Calculated properties

1. AgF₆Ge in No. 12: r²SCAN+rVV10 volume 13 Å^3/atom
2. In₅Se in No. 123: r2SCAN volume 26 Å^3/atom
3. Mg3InGaO6 in R3m: r2SCAN volume 12 Å^3/atom
4. K₂O₂₁V₈ in No. 12: r2SCAN volume 13 Å^3/atom